Relaxed structures from a DFT study of these cases:
- a 2-atom Nb cluster on Ta(110)
- a single Nb adatom on Ta(110)
- a 3-atom Nb cluster on Ta(110)
- a 4-atom Nb cluster on Ta(110)
- a 5-atom Nb cluster on Ta(110)
- a 6-atom Nb cluster on Ta(110)

They can include metastable forms and reference structures, such as a clean host or a free molecule. Learned potentials proposed many of the starting structures, and made any amorphous part.

A slab (Nb3Ta96), relaxed in PBEsol with the first 48 atoms held:
99
Lattice="11.3674 -8.038 0 7.5783 10.7173 0 0 0 25.4016" pbc="T T F"
Ta 7.579 -5.358 1.992
Ta 10.42 -5.358 1.992
Ta 3.789 -2.68 1.992
Ta 6.631 -2.68 1.992
Ta 9.473 -2.68 1.992
Ta 12.314 -2.68 1.992
Ta 0 0 1.992
Ta 2.842 0 1.992
Ta 5.684 0 1.992
Ta 8.526 0 1.992
Ta 11.367 0 1.992
Ta 14.209 0 1.992
Ta 1.895 2.68 1.992
Ta 4.737 2.68 1.992
Ta 7.579 2.68 1.992
Ta 10.42 2.68 1.992
Ta 13.262 2.68 1.992
Ta 16.104 2.68 1.992
Ta 3.789 5.358 1.992
Ta 6.631 5.358 1.992
Ta 9.473 5.358 1.992
Ta 12.314 5.358 1.992
Ta 5.684 8.038 1.992
Ta 8.526 8.038 1.992
Ta 9.473 -6.698 4.312
Ta 5.684 -4.019 4.312
Ta 8.526 -4.019 4.312
Ta 11.367 -4.019 4.312
Ta 1.895 -1.34 4.312
Ta 4.737 -1.34 4.312
Ta 7.579 -1.34 4.312
Ta 10.42 -1.34 4.312
Ta 13.262 -1.34 4.312
Ta 0.947 1.34 4.312
Ta 3.789 1.34 4.312
Ta 6.631 1.34 4.312
Ta 9.473 1.34 4.312
Ta 12.314 1.34 4.312
Ta 15.156 1.34 4.312
Ta 2.842 4.019 4.312
Ta 5.684 4.019 4.312
Ta 8.526 4.019 4.312
Ta 11.367 4.019 4.312
Ta 14.209 4.019 4.312
Ta 4.737 6.698 4.312
Ta 7.579 6.698 4.312
Ta 10.42 6.698 4.312
Ta 6.631 9.378 4.312
Ta 10.43 -5.372 6.64
Ta 13.251 -5.352 6.641
Ta 3.781 -2.661 6.625
Ta 6.618 -2.687 6.564
Ta 9.498 -2.697 6.569
Ta 12.329 -2.683 6.641
Ta 0.002 0 6.621
Ta 2.837 -0.001 6.64
Ta 5.65 0.024 6.63
Ta 8.529 0.015 6.565
Ta 11.392 -0.004 6.62
Ta 14.211 -0.002 6.616
Ta 17.049 0.001 6.601
Ta 4.736 2.684 6.64
Ta 7.558 2.681 6.625
Ta 10.427 2.68 6.614
Ta 13.263 2.678 6.614
Ta 16.106 2.678 6.615
Ta 15.169 5.338 6.622
Ta 3.789 5.357 6.621
Ta 6.633 5.362 6.61
Ta 9.477 5.356 6.623
Ta 12.317 5.352 6.615
Ta 8.524 8.034 6.611
Ta 7.58 -1.336 8.746
Ta 16.113 -1.319 8.836
Ta 15.154 1.342 8.849
Ta 17.982 1.324 8.836
Ta 9.493 1.367 8.844
Ta 7.596 6.685 8.845
Ta 13.245 6.669 8.844
Ta 8.501 -4.048 8.889
Ta 11.393 -4.039 8.893
Ta 13.321 -1.361 8.871
Ta 4.688 -1.318 8.896
Ta 10.443 -1.31 8.89
Ta 0.955 1.324 8.873
Ta 12.36 1.339 8.876
Ta 3.751 1.367 8.88
Ta 6.593 1.377 8.896
Ta 2.858 4.017 8.873
Ta 8.494 4.029 8.857
Ta 11.37 4.014 8.853
Ta 14.224 3.975 8.875
Ta 17.09 3.971 8.871
Ta 5.684 4.057 8.857
Ta 10.403 6.724 8.857
Ta 9.436 9.364 8.858
Nb 6.763 -2.595 10.818
Nb 8.527 -0.163 10.822
Nb 9.394 -2.637 10.955

A slab (Nb4Ta96), relaxed in r2SCAN+rVV10 with the first 48 atoms held:
100
Lattice="11.4114 -8.0691 0 7.6076 10.7588 0 0 0 25.5" pbc="T T F"
Ta 7.608 -5.379 2
Ta 10.46 -5.379 2
Ta 3.804 -2.69 2
Ta 6.657 -2.69 2
Ta 9.51 -2.69 2
Ta 12.362 -2.69 2
Ta 0 0 2
Ta 2.853 0 2
Ta 5.706 0 2
Ta 8.559 0 2
Ta 11.411 0 2
Ta 14.264 0 2
Ta 1.902 2.69 2
Ta 4.755 2.69 2
Ta 7.608 2.69 2
Ta 10.46 2.69 2
Ta 13.313 2.69 2
Ta 16.166 2.69 2
Ta 3.804 5.379 2
Ta 6.657 5.379 2
Ta 9.51 5.379 2
Ta 12.362 5.379 2
Ta 5.706 8.069 2
Ta 8.559 8.069 2
Ta 9.51 -6.724 4.329
Ta 5.706 -4.035 4.329
Ta 8.559 -4.035 4.329
Ta 11.411 -4.035 4.329
Ta 1.902 -1.345 4.329
Ta 4.755 -1.345 4.329
Ta 7.608 -1.345 4.329
Ta 10.46 -1.345 4.329
Ta 13.313 -1.345 4.329
Ta 0.951 1.345 4.329
Ta 3.804 1.345 4.329
Ta 6.657 1.345 4.329
Ta 9.51 1.345 4.329
Ta 12.362 1.345 4.329
Ta 15.215 1.345 4.329
Ta 2.853 4.035 4.329
Ta 5.706 4.035 4.329
Ta 8.559 4.035 4.329
Ta 11.411 4.035 4.329
Ta 14.264 4.035 4.329
Ta 4.755 6.724 4.329
Ta 7.608 6.724 4.329
Ta 10.46 6.724 4.329
Ta 6.657 9.414 4.329
Ta 6.648 -2.703 6.6
Ta 9.53 -2.705 6.604
Ta 5.685 0.015 6.604
Ta 8.568 0.013 6.6
Ta 11.435 -0.007 6.649
Ta 14.265 -0.001 6.64
Ta 7.594 2.71 6.649
Ta 10.463 2.694 6.643
Ta 13.311 2.691 6.633
Ta 16.167 2.689 6.641
Ta 6.656 5.38 6.641
Ta 9.512 5.378 6.633
Ta 12.36 5.375 6.644
Ta 15.229 5.359 6.649
Ta 5.706 8.069 6.625
Ta 8.558 8.069 6.641
Ta 11.389 8.076 6.649
Ta 10.471 -5.389 6.66
Ta 12.374 -2.697 6.66
Ta 0.001 0 6.651
Ta 2.841 0.007 6.66
Ta 1.902 2.69 6.685
Ta 4.745 2.699 6.66
Ta 3.804 5.379 6.651
Ta 7.608 -1.344 8.831
Ta 8.532 -4.053 8.929
Ta 11.429 -4.046 8.929
Ta 4.748 -1.376 8.928
Ta 13.366 -1.361 8.905
Ta 10.468 -1.314 8.929
Ta 0.942 1.332 8.934
Ta 12.404 1.345 8.912
Ta 3.787 1.357 8.929
Ta 6.684 1.364 8.929
Ta 9.54 1.387 8.892
Ta 15.206 1.351 8.893
Ta 2.862 4.047 8.934
Ta 11.412 4.034 8.898
Ta 14.278 3.996 8.912
Ta 17.15 3.989 8.906
Ta 5.673 4.08 8.906
Ta 8.545 4.074 8.912
Ta 4.77 6.746 8.879
Ta 7.617 6.718 8.893
Ta 10.42 6.724 8.912
Ta 13.284 6.682 8.893
Ta 6.642 9.393 8.879
Ta 9.457 9.43 8.906
Nb 6.74 -2.582 11.012
Nb 9.414 -2.619 10.969
Nb 5.801 -0.069 10.968
Nb 8.477 -0.104 11.011

A slab (Nb4Ta96), relaxed in r2SCAN+rVV10 with the first 48 atoms held:
100
Lattice="11.4114 -8.0691 0 7.6076 10.7588 0 0 0 25.5" pbc="T T F"
Ta 7.608 -5.379 2
Ta 10.46 -5.379 2
Ta 3.804 -2.69 2
Ta 6.657 -2.69 2
Ta 9.51 -2.69 2
Ta 12.362 -2.69 2
Ta 0 0 2
Ta 2.853 0 2
Ta 5.706 0 2
Ta 8.559 0 2
Ta 11.411 0 2
Ta 14.264 0 2
Ta 1.902 2.69 2
Ta 4.755 2.69 2
Ta 7.608 2.69 2
Ta 10.46 2.69 2
Ta 13.313 2.69 2
Ta 16.166 2.69 2
Ta 3.804 5.379 2
Ta 6.657 5.379 2
Ta 9.51 5.379 2
Ta 12.362 5.379 2
Ta 5.706 8.069 2
Ta 8.559 8.069 2
Ta 9.51 -6.724 4.329
Ta 5.706 -4.035 4.329
Ta 8.559 -4.035 4.329
Ta 11.411 -4.035 4.329
Ta 1.902 -1.345 4.329
Ta 4.755 -1.345 4.329
Ta 7.608 -1.345 4.329
Ta 10.46 -1.345 4.329
Ta 13.313 -1.345 4.329
Ta 0.951 1.345 4.329
Ta 3.804 1.345 4.329
Ta 6.657 1.345 4.329
Ta 9.51 1.345 4.329
Ta 12.362 1.345 4.329
Ta 15.215 1.345 4.329
Ta 2.853 4.035 4.329
Ta 5.706 4.035 4.329
Ta 8.559 4.035 4.329
Ta 11.411 4.035 4.329
Ta 14.264 4.035 4.329
Ta 4.755 6.724 4.329
Ta 7.608 6.724 4.329
Ta 10.46 6.724 4.329
Ta 6.657 9.414 4.329
Ta 13.298 -5.368 6.649
Ta 15.211 -2.68 6.643
Ta 2.836 -0.008 6.622
Ta 5.726 -0.014 6.6
Ta 11.414 0 6.642
Ta 14.265 0.003 6.636
Ta 4.757 2.708 6.622
Ta 7.623 2.7 6.648
Ta 10.457 2.691 6.644
Ta 13.308 2.694 6.631
Ta 16.163 2.688 6.636
Ta 19.008 2.691 6.643
Ta 6.67 5.398 6.623
Ta 9.506 5.382 6.648
Ta 12.36 5.382 6.644
Ta 15.216 5.377 6.642
Ta 5.707 8.068 6.644
Ta 8.546 8.051 6.623
Ta 11.407 8.052 6.648
Ta 10.461 -5.383 6.662
Ta 6.665 -2.71 6.667
Ta 9.512 -2.692 6.664
Ta 12.366 -2.689 6.662
Ta 8.581 -0.001 6.667
Ta 3.829 1.327 8.832
Ta 12.345 -6.702 8.912
Ta 8.575 -4.073 8.902
Ta 11.374 -4.008 8.916
Ta 14.237 -4.025 8.912
Ta 4.745 -1.434 8.912
Ta 7.673 -1.391 8.915
Ta 10.502 -1.348 8.902
Ta 13.322 -1.315 8.892
Ta 16.133 -1.338 8.907
Ta 9.575 1.328 8.93
Ta 15.234 1.332 8.886
Ta 6.737 1.384 8.912
Ta 12.371 1.364 8.873
Ta 18.051 1.374 8.907
Ta 8.571 4.027 8.931
Ta 11.391 4.049 8.887
Ta 14.249 4.021 8.873
Ta 17.092 4.016 8.892
Ta 5.705 4.089 8.888
Ta 7.593 6.735 8.887
Ta 10.472 6.715 8.931
Ta 13.351 6.669 8.93
Ta 9.458 9.397 8.888
Nb 6.045 -0.24 10.97
Nb 3.072 -0.059 10.958
Nb 4.884 2.503 10.957
Nb 4.608 0.776 12.609

A slab (Nb4Ta96), relaxed in RPBE with the first 48 atoms held:
100
Lattice="11.5673 -8.1793 0 7.7115 10.9058 0 0 0 25.8483" pbc="T T F"
Ta 7.712 -5.453 2.027
Ta 10.603 -5.452 2.027
Ta 3.856 -2.727 2.027
Ta 6.748 -2.727 2.027
Ta 9.64 -2.727 2.027
Ta 12.531 -2.727 2.027
Ta 0 0 2.027
Ta 2.892 0 2.027
Ta 5.784 0 2.027
Ta 8.676 0 2.027
Ta 11.567 0 2.027
Ta 14.459 0 2.027
Ta 1.928 2.727 2.027
Ta 4.82 2.727 2.027
Ta 7.712 2.727 2.027
Ta 10.603 2.727 2.027
Ta 13.495 2.727 2.027
Ta 16.387 2.727 2.027
Ta 3.856 5.452 2.027
Ta 6.748 5.452 2.027
Ta 9.64 5.452 2.027
Ta 12.531 5.452 2.027
Ta 5.784 8.179 2.027
Ta 8.676 8.179 2.027
Ta 9.64 -6.816 4.388
Ta 5.784 -4.09 4.388
Ta 8.676 -4.09 4.388
Ta 11.567 -4.09 4.388
Ta 1.928 -1.363 4.388
Ta 4.82 -1.363 4.388
Ta 7.712 -1.363 4.388
Ta 10.603 -1.363 4.388
Ta 13.495 -1.363 4.388
Ta 0.964 1.363 4.388
Ta 3.856 1.363 4.388
Ta 6.748 1.363 4.388
Ta 9.64 1.363 4.388
Ta 12.531 1.363 4.388
Ta 15.423 1.363 4.388
Ta 2.892 4.09 4.388
Ta 5.784 4.09 4.388
Ta 8.676 4.09 4.388
Ta 11.567 4.09 4.388
Ta 14.459 4.09 4.388
Ta 4.82 6.816 4.388
Ta 7.712 6.816 4.388
Ta 10.603 6.816 4.388
Ta 6.748 9.542 4.388
Ta 6.739 -2.74 6.693
Ta 9.657 -2.739 6.702
Ta 0.001 0.001 6.745
Ta 5.766 0.012 6.702
Ta 8.685 0.013 6.693
Ta 11.588 -0.006 6.741
Ta 14.46 0 6.734
Ta 7.699 2.744 6.74
Ta 10.606 2.73 6.735
Ta 13.494 2.727 6.725
Ta 16.388 2.726 6.734
Ta 12.529 5.45 6.735
Ta 15.436 5.435 6.74
Ta 3.855 5.452 6.745
Ta 6.747 5.454 6.734
Ta 9.641 5.452 6.725
Ta 5.784 8.179 6.719
Ta 8.675 8.18 6.734
Ta 11.547 8.186 6.741
Ta 10.612 -5.46 6.755
Ta 12.54 -2.733 6.755
Ta 2.883 0.006 6.754
Ta 1.928 2.726 6.775
Ta 4.811 2.733 6.755
Ta 11.577 -4.096 9.041
Ta 7.712 -1.363 8.962
Ta 13.544 -1.377 9.013
Ta 0.959 1.357 9.039
Ta 3.846 1.37 9.041
Ta 9.665 1.399 9.013
Ta 12.569 1.365 9.016
Ta 15.416 1.368 9.003
Ta 17.38 4.047 9.013
Ta 2.896 4.096 9.039
Ta 5.754 4.132 9.013
Ta 8.664 4.125 9.016
Ta 11.567 4.09 9.007
Ta 14.47 4.054 9.016
Ta 4.834 6.836 8.991
Ta 7.719 6.811 9.003
Ta 10.566 6.815 9.016
Ta 13.47 6.78 9.013
Ta 6.734 9.522 8.991
Ta 9.591 9.556 9.013
Ta 8.646 -4.099 9.059
Ta 4.821 -1.394 9.058
Ta 10.602 -1.333 9.058
Ta 6.777 1.373 9.059
Nb 9.522 -2.643 11.132
Nb 5.901 -0.084 11.132
Nb 6.836 -2.608 11.175
Nb 8.588 -0.118 11.175

A slab (Nb4Ta96), relaxed in PBEsol with the first 48 atoms held:
100
Lattice="11.3674 -8.038 0 7.5783 10.7173 0 0 0 25.4016" pbc="T T F"
Ta 7.579 -5.358 1.992
Ta 10.42 -5.358 1.992
Ta 3.789 -2.68 1.992
Ta 6.631 -2.68 1.992
Ta 9.473 -2.68 1.992
Ta 12.314 -2.68 1.992
Ta 0 0 1.992
Ta 2.842 0 1.992
Ta 5.684 0 1.992
Ta 8.526 0 1.992
Ta 11.367 0 1.992
Ta 14.209 0 1.992
Ta 1.895 2.68 1.992
Ta 4.737 2.68 1.992
Ta 7.579 2.68 1.992
Ta 10.42 2.68 1.992
Ta 13.262 2.68 1.992
Ta 16.104 2.68 1.992
Ta 3.789 5.358 1.992
Ta 6.631 5.358 1.992
Ta 9.473 5.358 1.992
Ta 12.314 5.358 1.992
Ta 5.684 8.038 1.992
Ta 8.526 8.038 1.992
Ta 9.473 -6.698 4.312
Ta 5.684 -4.019 4.312
Ta 8.526 -4.019 4.312
Ta 11.367 -4.019 4.312
Ta 1.895 -1.34 4.312
Ta 4.737 -1.34 4.312
Ta 7.579 -1.34 4.312
Ta 10.42 -1.34 4.312
Ta 13.262 -1.34 4.312
Ta 0.947 1.34 4.312
Ta 3.789 1.34 4.312
Ta 6.631 1.34 4.312
Ta 9.473 1.34 4.312
Ta 12.314 1.34 4.312
Ta 15.156 1.34 4.312
Ta 2.842 4.019 4.312
Ta 5.684 4.019 4.312
Ta 8.526 4.019 4.312
Ta 11.367 4.019 4.312
Ta 14.209 4.019 4.312
Ta 4.737 6.698 4.312
Ta 7.579 6.698 4.312
Ta 10.42 6.698 4.312
Ta 6.631 9.378 4.312
Ta 10.433 -5.366 6.639
Ta 6.623 -2.691 6.574
Ta 9.495 -2.695 6.583
Ta 12.326 -2.688 6.639
Ta 0 0 6.625
Ta 2.831 0.009 6.639
Ta 5.662 0.016 6.583
Ta 8.534 0.012 6.574
Ta 11.388 -0.011 6.622
Ta 14.21 0 6.615
Ta 4.724 2.687 6.639
Ta 7.561 2.696 6.622
Ta 10.421 2.68 6.618
Ta 13.26 2.681 6.605
Ta 16.105 2.679 6.615
Ta 15.174 5.342 6.622
Ta 3.789 5.359 6.625
Ta 6.63 5.359 6.615
Ta 9.475 5.357 6.605
Ta 12.314 5.358 6.618
Ta 5.684 8.038 6.602
Ta 8.525 8.039 6.615
Ta 11.347 8.049 6.622
Ta 1.895 2.679 6.662
Ta 7.578 -1.339 8.793
Ta 4.749 6.717 8.842
Ta 6.618 9.359 8.842
Ta 8.501 -4.031 8.9
Ta 11.381 -4.029 8.894
Ta 4.734 -1.366 8.899
Ta 13.31 -1.355 8.866
Ta 10.422 -1.313 8.9
Ta 0.941 1.331 8.891
Ta 3.775 1.349 8.895
Ta 12.353 1.341 8.861
Ta 15.151 1.343 8.852
Ta 6.655 1.352 8.9
Ta 9.496 1.373 8.862
Ta 2.848 4.028 8.891
Ta 11.368 4.019 8.857
Ta 14.221 3.983 8.862
Ta 17.082 3.978 8.866
Ta 5.652 4.06 8.866
Ta 8.513 4.056 8.862
Ta 7.583 6.695 8.853
Ta 10.382 6.698 8.862
Ta 13.239 6.665 8.861
Ta 9.425 9.394 8.865
Nb 9.362 -2.599 10.937
Nb 5.794 -0.079 10.936
Nb 6.718 -2.563 10.974
Nb 8.439 -0.114 10.973

A slab (Nb4Ta96), relaxed in RPBE with the first 48 atoms held:
100
Lattice="11.5673 -8.1793 0 7.7115 10.9058 0 0 0 25.8483" pbc="T T F"
Ta 7.712 -5.453 2.027
Ta 10.603 -5.452 2.027
Ta 3.856 -2.727 2.027
Ta 6.748 -2.727 2.027
Ta 9.64 -2.727 2.027
Ta 12.531 -2.727 2.027
Ta 0 0 2.027
Ta 2.892 0 2.027
Ta 5.784 0 2.027
Ta 8.676 0 2.027
Ta 11.567 0 2.027
Ta 14.459 0 2.027
Ta 1.928 2.727 2.027
Ta 4.82 2.727 2.027
Ta 7.712 2.727 2.027
Ta 10.603 2.727 2.027
Ta 13.495 2.727 2.027
Ta 16.387 2.727 2.027
Ta 3.856 5.452 2.027
Ta 6.748 5.452 2.027
Ta 9.64 5.452 2.027
Ta 12.531 5.452 2.027
Ta 5.784 8.179 2.027
Ta 8.676 8.179 2.027
Ta 9.64 -6.816 4.388
Ta 5.784 -4.09 4.388
Ta 8.676 -4.09 4.388
Ta 11.567 -4.09 4.388
Ta 1.928 -1.363 4.388
Ta 4.82 -1.363 4.388
Ta 7.712 -1.363 4.388
Ta 10.603 -1.363 4.388
Ta 13.495 -1.363 4.388
Ta 0.964 1.363 4.388
Ta 3.856 1.363 4.388
Ta 6.748 1.363 4.388
Ta 9.64 1.363 4.388
Ta 12.531 1.363 4.388
Ta 15.423 1.363 4.388
Ta 2.892 4.09 4.388
Ta 5.784 4.09 4.388
Ta 8.676 4.09 4.388
Ta 11.567 4.09 4.388
Ta 14.459 4.09 4.388
Ta 4.82 6.816 4.388
Ta 7.712 6.816 4.388
Ta 10.603 6.816 4.388
Ta 6.748 9.542 4.388
Ta 7.712 -5.454 6.735
Ta 13.482 -5.443 6.743
Ta 15.418 -2.719 6.735
Ta 2.877 -0.009 6.712
Ta 5.8 -0.011 6.696
Ta 11.568 0 6.734
Ta 14.461 0.002 6.729
Ta 4.824 2.744 6.711
Ta 7.726 2.735 6.739
Ta 10.601 2.728 6.736
Ta 13.491 2.729 6.722
Ta 16.386 2.724 6.729
Ta 19.271 2.729 6.735
Ta 6.76 5.469 6.715
Ta 9.638 5.454 6.737
Ta 12.53 5.455 6.736
Ta 5.784 8.179 6.735
Ta 8.664 8.163 6.715
Ta 11.564 8.163 6.739
Ta 10.604 -5.456 6.753
Ta 6.753 -2.743 6.759
Ta 9.639 -2.727 6.754
Ta 12.534 -2.726 6.753
Ta 8.692 0.001 6.759
Ta 12.52 -6.8 9.028
Ta 8.69 -4.119 9.009
Ta 11.535 -4.067 9.021
Ta 14.44 -4.084 9.028
Ta 4.803 -1.444 9.045
Ta 7.762 -1.399 9.032
Ta 10.636 -1.367 9.009
Ta 16.355 -1.36 9.011
Ta 13.503 -1.338 9
Ta 3.879 1.347 8.961
Ta 9.698 1.346 9.034
Ta 6.818 1.406 9.045
Ta 12.542 1.38 8.982
Ta 15.441 1.35 8.994
Ta 18.301 1.392 9.011
Ta 5.785 4.14 9.003
Ta 8.69 4.079 9.032
Ta 11.551 4.101 8.995
Ta 14.447 4.074 8.982
Ta 17.329 4.074 9
Ta 7.7 6.824 8.99
Ta 10.619 6.806 9.032
Ta 13.531 6.767 9.034
Ta 9.592 9.524 9.003
Nb 6.102 -0.225 11.139
Nb 3.118 -0.048 11.114
Nb 4.941 2.53 11.114
Nb 4.657 0.797 12.818

A slab (Nb4Ta96), relaxed in PBEsol with the first 48 atoms held:
100
Lattice="11.3674 -8.038 0 7.5783 10.7173 0 0 0 25.4016" pbc="T T F"
Ta 7.579 -5.358 1.992
Ta 10.42 -5.358 1.992
Ta 3.789 -2.68 1.992
Ta 6.631 -2.68 1.992
Ta 9.473 -2.68 1.992
Ta 12.314 -2.68 1.992
Ta 0 0 1.992
Ta 2.842 0 1.992
Ta 5.684 0 1.992
Ta 8.526 0 1.992
Ta 11.367 0 1.992
Ta 14.209 0 1.992
Ta 1.895 2.68 1.992
Ta 4.737 2.68 1.992
Ta 7.579 2.68 1.992
Ta 10.42 2.68 1.992
Ta 13.262 2.68 1.992
Ta 16.104 2.68 1.992
Ta 3.789 5.358 1.992
Ta 6.631 5.358 1.992
Ta 9.473 5.358 1.992
Ta 12.314 5.358 1.992
Ta 5.684 8.038 1.992
Ta 8.526 8.038 1.992
Ta 9.473 -6.698 4.312
Ta 5.684 -4.019 4.312
Ta 8.526 -4.019 4.312
Ta 11.367 -4.019 4.312
Ta 1.895 -1.34 4.312
Ta 4.737 -1.34 4.312
Ta 7.579 -1.34 4.312
Ta 10.42 -1.34 4.312
Ta 13.262 -1.34 4.312
Ta 0.947 1.34 4.312
Ta 3.789 1.34 4.312
Ta 6.631 1.34 4.312
Ta 9.473 1.34 4.312
Ta 12.314 1.34 4.312
Ta 15.156 1.34 4.312
Ta 2.842 4.019 4.312
Ta 5.684 4.019 4.312
Ta 8.526 4.019 4.312
Ta 11.367 4.019 4.312
Ta 14.209 4.019 4.312
Ta 4.737 6.698 4.312
Ta 7.579 6.698 4.312
Ta 10.42 6.698 4.312
Ta 6.631 9.378 4.312
Ta 7.579 -5.359 6.617
Ta 10.421 -5.362 6.636
Ta 13.247 -5.348 6.625
Ta 6.639 -2.696 6.642
Ta 9.474 -2.68 6.637
Ta 12.318 -2.68 6.635
Ta 15.15 -2.673 6.615
Ta 2.828 -0.007 6.592
Ta 5.706 -0.015 6.575
Ta 8.544 -0.002 6.642
Ta 11.368 -0.001 6.617
Ta 14.211 0.002 6.61
Ta 4.739 2.695 6.592
Ta 7.594 2.685 6.621
Ta 10.418 2.68 6.617
Ta 13.258 2.682 6.605
Ta 16.102 2.677 6.61
Ta 18.937 2.684 6.615
Ta 6.643 5.373 6.596
Ta 9.471 5.36 6.616
Ta 12.314 5.361 6.617
Ta 5.686 8.037 6.615
Ta 8.517 8.022 6.596
Ta 11.367 8.021 6.621
Ta 3.814 1.322 8.791
Ta 15.175 1.327 8.844
Ta 12.323 1.353 8.834
Ta 11.352 4.03 8.843
Ta 14.199 4.007 8.834
Ta 7.568 6.706 8.841
Ta 12.299 -6.679 8.879
Ta 8.542 -4.05 8.862
Ta 11.336 -3.997 8.874
Ta 14.186 -4.01 8.879
Ta 4.725 -1.423 8.883
Ta 7.638 -1.382 8.886
Ta 10.455 -1.345 8.862
Ta 13.269 -1.315 8.852
Ta 16.07 -1.336 8.86
Ta 9.534 1.321 8.887
Ta 6.706 1.378 8.883
Ta 17.983 1.37 8.86
Ta 8.542 4.012 8.881
Ta 17.03 4.004 8.852
Ta 5.687 4.073 8.852
Ta 13.3 6.647 8.887
Ta 10.433 6.685 8.881
Ta 9.423 9.357 8.852
Nb 6.002 -0.225 10.928
Nb 3.057 -0.041 10.905
Nb 4.848 2.491 10.904
Nb 4.573 0.786 12.573

A slab (Nb5Ta96), relaxed in r2SCAN+rVV10 with the first 48 atoms held:
101
Lattice="11.4114 -8.0691 0 7.6076 10.7588 0 0 0 25.5" pbc="T T F"
Ta 7.608 -5.379 2
Ta 10.46 -5.379 2
Ta 3.804 -2.69 2
Ta 6.657 -2.69 2
Ta 9.51 -2.69 2
Ta 12.362 -2.69 2
Ta 0 0 2
Ta 2.853 0 2
Ta 5.706 0 2
Ta 8.559 0 2
Ta 11.411 0 2
Ta 14.264 0 2
Ta 1.902 2.69 2
Ta 4.755 2.69 2
Ta 7.608 2.69 2
Ta 10.46 2.69 2
Ta 13.313 2.69 2
Ta 16.166 2.69 2
Ta 3.804 5.379 2
Ta 6.657 5.379 2
Ta 9.51 5.379 2
Ta 12.362 5.379 2
Ta 5.706 8.069 2
Ta 8.559 8.069 2
Ta 9.51 -6.724 4.329
Ta 5.706 -4.035 4.329
Ta 8.559 -4.035 4.329
Ta 11.411 -4.035 4.329
Ta 1.902 -1.345 4.329
Ta 4.755 -1.345 4.329
Ta 7.608 -1.345 4.329
Ta 10.46 -1.345 4.329
Ta 13.313 -1.345 4.329
Ta 0.951 1.345 4.329
Ta 3.804 1.345 4.329
Ta 6.657 1.345 4.329
Ta 9.51 1.345 4.329
Ta 12.362 1.345 4.329
Ta 15.215 1.345 4.329
Ta 2.853 4.035 4.329
Ta 5.706 4.035 4.329
Ta 8.559 4.035 4.329
Ta 11.411 4.035 4.329
Ta 14.264 4.035 4.329
Ta 4.755 6.724 4.329
Ta 7.608 6.724 4.329
Ta 10.46 6.724 4.329
Ta 6.657 9.414 4.329
Ta 10.479 -5.404 6.609
Ta 6.625 -2.687 6.615
Ta 9.538 -2.689 6.589
Ta 5.68 0.026 6.645
Ta 8.556 0.022 6.595
Ta 11.439 0.013 6.634
Ta 14.274 0 6.638
Ta 10.474 2.708 6.63
Ta 13.309 2.675 6.644
Ta 16.177 2.669 6.647
Ta 3.803 5.374 6.645
Ta 6.654 5.381 6.63
Ta 9.503 5.376 6.649
Ta 12.336 5.383 6.644
Ta 15.213 5.364 6.602
Ta 5.711 8.068 6.635
Ta 8.56 8.068 6.646
Ta 3.793 -2.683 6.673
Ta 12.389 -2.689 6.681
Ta 2.845 -0.001 6.686
Ta 1.91 2.685 6.669
Ta 4.755 2.689 6.672
Ta 7.593 2.694 6.651
Ta 7.616 10.749 6.664
Ta 8.558 -4.029 8.843
Ta 7.609 -1.352 8.812
Ta 11.436 -4.035 8.939
Ta 4.705 -1.295 8.925
Ta 10.535 -1.278 8.938
Ta 13.411 -1.342 8.943
Ta 0.943 1.334 8.947
Ta 12.403 1.306 8.936
Ta 15.235 1.301 8.93
Ta 9.527 1.41 8.866
Ta 2.904 4.01 8.923
Ta 8.52 4.046 8.928
Ta 14.237 3.984 8.879
Ta 17.077 4.012 8.943
Ta 5.703 4.067 8.905
Ta 11.365 4.084 8.928
Ta 4.766 6.738 8.884
Ta 7.609 6.7 8.885
Ta 10.403 6.737 8.92
Ta 6.686 9.365 8.914
Ta 9.485 9.402 8.936
Ta 3.782 1.362 8.956
Ta 6.644 1.363 8.953
Ta 13.279 6.69 8.98
Nb 8.679 -0.146 10.84
Nb 7.578 -5.29 10.953
Nb 10.284 -5.323 10.982
Nb 6.792 -2.553 10.952
Nb 9.502 -2.801 11.053
